Calculated properties

[DFT-r2SCAN] Hf3MoB4 (space group Pm): mean Bader effective charge Q_B of Hf = 1.46 e, mean Bader effective charge Q_B of Mo = 0.35 e, mean Bader effective charge Q_B of B = -1.18 e
[DFT-r2SCAN] orthorhombic Ba4Al3Ge (space group Pmm2): mean Bader effective charge Q_B of Ba = 1.11 e, mean Bader effective charge Q_B of Al = -0.83 e, mean Bader effective charge Q_B of Ge = -1.96 e
[DFT-r2SCAN] monoclinic Sc3Pd2Zn4 (space group C2/m): mean Bader effective charge Q_B of Sc = 1.53 e, mean Bader effective charge Q_B of Pd = -1.07 e, mean Bader effective charge Q_B of Zn = -0.61 e
[r2SCAN+rVV10] Ag2HgGeSe2S2 (space group Fmm2): mean Bader effective charge Q_B of Ag = 0.39 e, mean Bader effective charge Q_B of Hg = 0.52 e, mean Bader effective charge Q_B of Ge = 1.22 e, mean Bader effective charge Q_B of Se = -0.54 e, mean Bader effective charge Q_B of S = -0.72 e